Formula & Space group & experimental value & Theory & Remark & Formation enthalpy [eV/atom] \\
\hline
hexagonal Cd₃AlB₈ & P6/mmm & - & PBEsol & - & 0.35 \\
Zr6GaAl & P-6m2 & - & HSE06 & doubtful: it includes the strain energy of another functional's geometry & -0.31 \\
orthorhombic PbHg₂ZnTe₂S₂ & Pmm2 & - & PET-MAD-S 1.6+D3(BJ) (machine-learned potential) & - & -0.32 \\
cubic CaCu₂In & Fm3̄m & - & optB88-vdW & doubtful: it includes the strain energy of another functional's geometry & -0.20 \\
monoclinic La₂InSbTe₆ & Cm & - & LDA & - & -0.78 \\
Li2PdF3Cl & Amm2 & - & r²SCAN+D3(BJ)-ATM & - & -2.06 \\
orthorhombic TiWB₂ & Amm2 & - & SevenNet-l3i5 (machine-learned potential) & - & -0.81 \\
tetragonal Zn₃Sc₂Os & P4/mmm & - & r2SCAN & - & -0.34 \\
tetragonal HfZr₃V₄Ge₄ & I4mm & - & PBEsol & - & -0.72 \\
monoclinic SrMg₄SO₄ & C2/m & - & r2SCAN & - & -2.51 \\
WC-type tantalum carbide & - & TaC (rock-salt, Fm-3m): formation enthalpy = -144.8 kJ/mol (298 K) & PET-OMat-S (machine-learned potential) & - & -0.23 \\
orthorhombic BaBiO₂I & Cmcm & - & MACE-MPA-0 (machine-learned potential) & - & -1.99 \\
rhombohedral Pb₇S₃Se₄ & R3m & - & PBEsol & - & -0.55 \\
monoclinic InGa₂BN₄ & Pm & - & WC & doubtful: it includes the strain energy of another functional's geometry & -0.45 \\
tetragonal BaMgW₂O₈ & I4̄m2 & - & HSE06 & - & -2.35 \\
trigonal ordered TiS₀.₅Se₁.₅ & P3̄m1 & - & r²SCAN+rVV10 & - & -1.38 \\